Computed values

single Ni atom on freestanding 1H-MoS₂ monolayer with an S divacancy formed by removing the top and bottom S atoms of one column, at the transition state for crossing the sheet by r2SCAN+rVV10 (remark: the spin state depends on the k-mesh; the top is a crossing of two electronic states) => Ni magnetic moment (Hirshfeld) 0.30 μ_B, total magnetization 0 μ_B